Computed values

Task: estimate the r2SCAN meta-GGA result for In$_2$CuAu$_3$Sn$_3$ (P3m1).
Answer: N(E) within ~0.4 eV of E$_F$ 0.332 states/eV per atom

Q: What does HSE06 hybrid DFT give for $\mathrm{Cd_{Al}}$ (next to 6 Al, 3 Co, 4 Rh and 1 Ru) in RuRh$_2$Co$_2$Al$_5$ (Cm) (site fraction 1/15)?
A: The N(E) within ~0.4 eV of E$_F$ is 0.162 states/eV per atom.

Task: estimate the HSE06 hybrid DFT result for YbRh$_2$Si$_2$ (I4/mmm).
Answer: N(E) within ~0.4 eV of E$_F$ 0.299 states/eV per atom

Task: estimate the WC result for $\mathrm{C_{Mo}}^{×}$ (site 1 of 2) in TiMoSiC$_3$ (P3m1) (48-atom supercell).
Answer: N(E) within ~0.4 eV of E$_F$ 0.235 states/eV per atom

Q: What does r2SCAN meta-GGA give for $\mathrm{Cr_{Fe}}^{×}$ (next to 1 Cr, 3 Fe and 8 Ni) in CrFe$_5$Ni$_6$ (C2/m) (24-atom supercell) (remark: doubtful)?
A: The N(E) within ~0.4 eV of E$_F$ is 0.714 states/eV per atom, the spin polarization near the Fermi level is -20.89 %, the total spin magnetic moment of the cell is 36.02 Bohr magnetons and the largest single-site spin moment (m$_{max}$) is 3.050 Bohr magnetons.

Q: What does r2SCAN meta-GGA give for $\mathrm{In_{Se}}^{×}$ in Zr$_4$InC$_2$Se (P-6m2) (32-atom supercell)?
A: The N(E) within ~0.4 eV of E$_F$ is 0.278 states/eV per atom.

Task: estimate the DFT (PBEsol) result for tetragonal TbFe2Si2 (I4/mmm) (remark: not the ground state).
Answer: N(E) within ~0.4 eV of E$_F$ 1.799 states/eV per atom, spin polarization near the Fermi level -56.70 % and largest single-site spin moment (m$_{max}$) 5.968 Bohr magnetons

Q: What does r2SCAN meta-GGA give for $\mathrm{Cd_{Bi}}$ in LaNiBi (P6$_3$/mmc) (site fraction 1/12)?
A: The N(E) within ~0.4 eV of E$_F$ is 0.518 states/eV per atom.

Task: estimate the DFT-LDA result for $\mathrm{v_{Sr}}^{×}$ (4-fold site) in Sr$_6$ZnBi$_2$ (P31m) (27-atom supercell) (remark: doubtful: the average over energy may be far from the value at the Fermi level itself, and can even change the other way).
Answer: N(E) within ~0.4 eV of E$_F$ 0.564 states/eV per atom

Task: estimate the SCAN+rVV10 result for $\mathrm{Sn_{Ir}}$ (12-fold site) in Ir$_3$Si (I4/mcm) (site fraction 1/24).
Answer: N(E) within ~0.4 eV of E$_F$ 0.418 states/eV per atom

Q: What does HSE06 hybrid DFT give for $\mathrm{Pb_{Ga}}$ (site 1 of 3) in Sr$_2$Ir$_3$AuGa$_4$ (C222) (site fraction 1/12)?
A: The N(E) within ~0.4 eV of E$_F$ is 0.376 states/eV per atom.

Task: estimate the DFT-LDA result for ZrNbNi$_2$Ge$_4$ (P4mm).
Answer: N(E) within ~0.4 eV of E$_F$ 0.631 states/eV per atom and largest single-site spin moment (m$_{max}$) 0.002 Bohr magnetons